First-principles data

BLYP run on hafnium tungsten oxide HfWO₄ (Cmmm, No. 65) finished: mean density of states in a window of roughly ±0.2 eV centred on E_F = 0.829 states/eV per atom
GGA-PBEsol run on RhPt intermetallic (R3̄m, No. 166), -1.5% isotropic strain within the (101̄0) plane finished: mean density of states in a window of roughly ±0.2 eV centred on E_F = 1.617 states/eV per atom, Fermi velocity averaged over the Fermi surface = 4.456 10⁵ m/s, strain energy = 9.266 meV/atom, avg. in-plane stress (+ = tension) = -7.174 GPa
r2SCAN+rVV10 run on Ni₂CuAg intermetallic (F4̄3m, No. 216), with the lattice vectors of Ni₂CuSn finished: mean density of states in a window of roughly ±0.2 eV centred on E_F = 1.056 states/eV per atom, Fermi velocity averaged over the Fermi surface = 2.248 10⁵ m/s, electron spin polarization in an energy window around E_F = -68.27 %, maximum local spin moment = 0.559 μ_B
GGA-PBE run on La2Pd3IrSi4 (P4mm) finished: mean density of states in a window of roughly ±0.2 eV centred on E_F = 0.556 states/eV per atom